Within revTPSS, AlBiInP (space group Pmm2) (remark: doubtful: it includes the strain energy of another functional's geometry) is found to have a heat of formation of 0.0 eV atom⁻¹. Within MACE-MPA-0 (machine-learned potential), ReS3SeW (space group P3m1) (remark: doubtful: it includes the strain energy of another functional's geometry) is found to have a heat of formation of -0.5 eV atom⁻¹. Bi2GaInO6 (space group R3) was studied in DFT (PBE) (remark: doubtful: it includes the strain energy of another functional's geometry), where its heat of formation equals -1.3 eV atom⁻¹. Within DFT (PBE), HgOSiSn (space group R3m) is found to have a heat of formation of -0.1 eV atom⁻¹. As measured, Fe3C (Pnma) has a formation enthalpy of 25.12 kJ/mol (α, 298 K). Within LAK, cementite (iron carbide) (remark: doubtful: it includes the strain energy of another functional's geometry) is found to have a heat of formation of 0.3 eV atom⁻¹. BaSrPb2O6 (space group Imm2) was studied in MACE-MPA-0 (machine-learned potential), where its heat of formation equals -1.9 eV atom⁻¹. TaZr (space group P-3m1) was studied in r2SCAN meta-GGA, where its heat of formation equals 0.3 eV atom⁻¹. Within DFT (PBEsol), In3N7Sc4 (space group C2/m) (remark: doubtful: it includes the strain energy of another functional's geometry) is found to have a heat of formation of -1.1 eV atom⁻¹. Mn2SeTe (space group P-6m2) was studied in DFT (PBE), where its heat of formation equals -0.3 eV atom⁻¹. As2Ga2Mg (space group Cmmm) was studied in r2SCAN meta-GGA, where its heat of formation equals 0.1 eV atom⁻¹. Si8TaW3 (space group C2/m) was studied in DFT (PBEsol) (remark: doubtful: it includes the strain energy of another functional's geometry), where its heat of formation equals -0.5 eV atom⁻¹. In experiments on CaF2 (Fm-3m), the formation enthalpy is -1215 kJ/mol (298.15 K). Within r2SCAN meta-GGA, CaF2 (space group Pmc21) (remark: doubtful: it includes the strain energy of another functional's geometry) is found to have a heat of formation of -4.0 eV atom⁻¹. Within SCAN, TiPd (space group R-3m) (remark: doubtful: it includes the strain energy of another functional's geometry) is found to have a heat of formation of -0.4 eV atom⁻¹. CsF2Rb (space group P4/mmm) was studied in DFT-LDA, where its heat of formation equals -2.9 eV atom⁻¹. Within PW91, CdHgTe4Zn2 (space group Cm) (remark: doubtful: it includes the strain energy of another functional's geometry) is found to have a heat of formation of -0.4 eV atom⁻¹. Within MACE-MPA-0 (machine-learned potential), HfO8Zr3 (space group P-4m2) is found to have a heat of formation of -3.5 eV atom⁻¹.